Calculated properties

single W adatom at an A step (with a square microfacet) of Ru(0001) | transition-state theory on PBEsol (remark: the same calculation in r2SCAN+rVV10 missed its lab check on barriers; the adatom is metastable, as it's lower once it enters or rearranges the surface; the prefactor is assumed, and may be tenfold off) | per-path rate constant for interlayer exchange down the step at 25 °C 520000 s⁻¹ | per-path rate constant for interlayer exchange down the step at 100 °C 1.1e+07 s⁻¹ | per-path rate constant for interlayer exchange down the step at 250 °C 3.8e+08 s⁻¹ | per-path rate constant for interlayer exchange down the step at 400 °C 2.7e+09 s⁻¹
a single Rh adatom at an A step (with a square microfacet), with In in every second site of its edge, of Rh(111) | transition-state theory on r²SCAN+rVV10 with PBEsol's prefactor (remark: this method missed its lab check on barriers; the program warned about an electronic state; the slab's magnetism may be an artefact; the added element's arrangement is assumed; the prefactor is assumed, and may be tenfold off) | per-path rate constant for interlayer exchange down the step at 25 °C 6.9e+09 s⁻¹ | per-path rate constant for interlayer exchange down the step at 100 °C 2.2e+10 s⁻¹ | per-path rate constant for interlayer exchange down the step at 250 °C 8.2e+10 s⁻¹
a single Co adatom at a close-packed step of Cu(100) | transition-state theory on PBEsol with r²SCAN+rVV10's prefactor (remark: the same calculation in r2SCAN+rVV10 missed its lab check on barriers; the prefactor is assumed, and may be tenfold off) | per-path rate constant for interlayer exchange down the step at 25 °C 13000 s⁻¹ | per-path rate constant for interlayer exchange down the step at 100 °C 660000 s⁻¹ | per-path rate constant for interlayer exchange down the step at 250 °C 5.7e+07 s⁻¹ | per-path rate constant for interlayer exchange down the step at 400 °C 6.7e+08 s⁻¹
single Ir adatom at an Ag-substituted A-type step of Ir(111), with every second edge atom replaced by Ag | transition-state theory on RPBE with r²SCAN+rVV10's prefactor (remark: the same calculation in r2SCAN+rVV10 missed its lab check on barriers; the adatom is metastable, as it's lower once it enters or rearranges the surface; the added element's arrangement is assumed; the prefactor is assumed, and may be tenfold off) | per-path rate constant for interlayer exchange down the step at 25 °C 220000 s⁻¹ | per-path rate constant for interlayer exchange down the step at 100 °C 6.1e+06 s⁻¹ | per-path rate constant for interlayer exchange down the step at 250 °C 2.7e+08 s⁻¹ | per-path rate constant for interlayer exchange down the step at 400 °C 2.1e+09 s⁻¹
a single Mo adatom at a close-packed step, with Sn in every second site of its edge, of Mo(110) | transition-state theory on RPBE with r²SCAN+rVV10's prefactor (remark: the same calculation in r2SCAN+rVV10 missed its lab check on barriers; the adatom is metastable, as it's lower once it enters or rearranges the surface; the added element's arrangement is assumed; the prefactor is assumed, and may be tenfold off) | per-path rate constant for interlayer exchange down the step at 25 °C 28 s⁻¹ | per-path rate constant for interlayer exchange down the step at 100 °C 4300 s⁻¹ | per-path rate constant for interlayer exchange down the step at 250 °C 1.3e+06 s⁻¹ | per-path rate constant for interlayer exchange down the step at 400 °C 3.2e+07 s⁻¹
Au/Au(111), single adatom at an A-type step | transition-state theory on RPBE with r²SCAN+rVV10's prefactor (remark: the same calculation in r2SCAN+rVV10 missed its lab check on barriers; the prefactor is assumed, and may be tenfold off) | per-path rate constant for interlayer exchange down the step at 25 °C 1.8e+08 s⁻¹ | per-path rate constant for interlayer exchange down the step at 100 °C 1e+09 s⁻¹ | per-path rate constant for interlayer exchange down the step at 250 °C 8e+09 s⁻¹ | per-path rate constant for interlayer exchange down the step at 400 °C 2.5e+10 s⁻¹
individual Ru adatom at the Pt(111) B-step with triangular microfacets | transition-state theory on RPBE with PBEsol's prefactor (remark: the same calculation in r2SCAN+rVV10 missed its lab check on barriers; the prefactor is assumed, and may be tenfold off) | per-path rate constant for interlayer exchange down the step at 25 °C 7.4e+06 s⁻¹ | per-path rate constant for interlayer exchange down the step at 100 °C 9.9e+07 s⁻¹ | per-path rate constant for interlayer exchange down the step at 250 °C 1.9e+09 s⁻¹ | per-path rate constant for interlayer exchange down the step at 400 °C 9.7e+09 s⁻¹
individual Cu adatom at the Al(111) B-step with triangular microfacets | transition-state theory on RPBE with r²SCAN+rVV10's prefactor (remark: the same calculation in r2SCAN+rVV10 missed its lab check on barriers; the prefactor is assumed, and may be tenfold off; only a scale, as the barrier is under 3 kT) | per-path rate constant for interlayer exchange down the step at 25 °C 8.9e+11 s⁻¹ | per-path rate constant for interlayer exchange down the step at 100 °C 1.1e+12 s⁻¹ | per-path rate constant for interlayer exchange down the step at 250 °C 1.4e+12 s⁻¹ | per-path rate constant for interlayer exchange down the step at 400 °C 1.7e+12 s⁻¹
a single Ag adatom at a close-packed step of Ag(100) | transition-state theory on r²SCAN+rVV10 (remark: this method missed its lab check on barriers; the prefactor is assumed, and may be tenfold off) | per-path rate constant for interlayer exchange down the step at 25 °C 6000 s⁻¹ | per-path rate constant for interlayer exchange down the step at 100 °C 320000 s⁻¹ | per-path rate constant for interlayer exchange down the step at 250 °C 3e+07 s⁻¹ | per-path rate constant for interlayer exchange down the step at 400 °C 3.7e+08 s⁻¹
single rhodium adatom at a close-packed step of W(110) | transition-state theory on r²SCAN+rVV10 (remark: this method missed its lab check on barriers; the slab's magnetism may be an artefact; the prefactor is assumed, and may be tenfold off) | per-path rate constant for interlayer exchange down the step at 25 °C 4.4e-17 s⁻¹ | per-path rate constant for interlayer exchange down the step at 100 °C 2.4e-11 s⁻¹ | per-path rate constant for interlayer exchange down the step at 250 °C 8.4e-05 s⁻¹ | per-path rate constant for interlayer exchange down the step at 400 °C 0.36 s⁻¹
individual Ru adatom at the Ni(111) B-step with triangular microfacets | transition-state theory on r²SCAN+rVV10 with RPBE's prefactor (remark: this method missed its lab check on barriers; the adatom is metastable, as it's lower once it enters or rearranges the surface; the prefactor is assumed, and may be tenfold off; only a scale, as the barrier is under 3 kT) | per-path rate constant for interlayer exchange down the step at 25 °C 1.3e+12 s⁻¹ | per-path rate constant for interlayer exchange down the step at 100 °C 1.4e+12 s⁻¹ | per-path rate constant for interlayer exchange down the step at 250 °C 1.6e+12 s⁻¹ | per-path rate constant for interlayer exchange down the step at 400 °C 1.7e+12 s⁻¹